Computed values

rhombohedral Hf3N8NbSc4 in R-3m, #166 / DFT (r2SCAN) / colour CIELAB (L*): 84 / colour CIELAB (a*): -3 / colour CIELAB (b*): 69 / colour CIELAB (C*): 69
DyRu2Ge2 in I4/mmm / DFT (r2SCAN) / colour CIELAB (L*): 72 / colour CIELAB (a*): 1 / colour CIELAB (b*): 4 / colour CIELAB (C*): 4
monoclinic Ag5As in Cm, #8 / DFT (r2SCAN) / colour CIELAB (L*): 87 / colour CIELAB (a*): -1 / colour CIELAB (b*): 5 / colour CIELAB (C*): 5
tetragonal IrNb4Ta5 in P4/mmm, #123 / DFT (r2SCAN) / colour CIELAB (L*): 81 / colour CIELAB (a*): 3 / colour CIELAB (b*): 9 / colour CIELAB (C*): 10
trigonal HfSe6Ti2 in P-31m, #162 / r²SCAN+rVV10 / colour CIELAB (L*): 68 / colour CIELAB (a*): 10 / colour CIELAB (b*): 15 / colour CIELAB (C*): 18
tetragonal Al2Cu9Nd in I4_1/amd, #141 / DFT (r2SCAN) / colour CIELAB (L*): 83 / colour CIELAB (a*): 6 / colour CIELAB (b*): 6 / colour CIELAB (C*): 8
hexagonal CaMg14Y in P-6m2, #187 / DFT (r2SCAN) / colour CIELAB (L*): 93 / colour CIELAB (a*): 0.00 / colour CIELAB (b*): 4 / colour CIELAB (C*): 4
cubic AlNiRhZr in F-43m, #216 / DFT (r2SCAN) / colour CIELAB (L*): 70 / colour CIELAB (a*): 3 / colour CIELAB (b*): -4 / colour CIELAB (C*): 5
AgIn2Ga in P4/mmm / DFT (r2SCAN) / colour CIELAB (L*): 95 / colour CIELAB (a*): 0.00 / colour CIELAB (b*): -1 / colour CIELAB (C*): 1
tetragonal AuPtZr in I4mm, #107 / DFT (r2SCAN) / colour CIELAB (L*): 73 / colour CIELAB (a*): -5 / colour CIELAB (b*): 0.00 / colour CIELAB (C*): 5
tetragonal AgBa2Ge3Pt4 in P-4m2, #115 / DFT (r2SCAN) / colour CIELAB (L*): 77 / colour CIELAB (a*): -5 / colour CIELAB (b*): 9 / colour CIELAB (C*): 11
ScZr2TiCo2 in Ibam / DFT (r2SCAN) / colour CIELAB (L*): 78 / colour CIELAB (a*): 1 / colour CIELAB (b*): 1 / colour CIELAB (C*): 1
Ti5Ge3 in P63/mcm / DFT (r2SCAN) / colour CIELAB (L*): 78 / colour CIELAB (a*): 1 / colour CIELAB (b*): 7 / colour CIELAB (C*): 7
tetragonal Au2CuGeSe4 in I-4, #82 / DFT (r2SCAN) / colour CIELAB (L*): 55 / colour CIELAB (a*): 5 / colour CIELAB (b*): -10 / colour CIELAB (C*): 11
tetragonal Au2Ga2La in I4/mmm, #139 / DFT (r2SCAN) / colour CIELAB (L*): 81 / colour CIELAB (a*): 1 / colour CIELAB (b*): 7 / colour CIELAB (C*): 7
cubic CrFeNb2 in Fm-3m, #225 / DFT (r2SCAN) / colour CIELAB (L*): 84 / colour CIELAB (a*): 2 / colour CIELAB (b*): 4 / colour CIELAB (C*): 5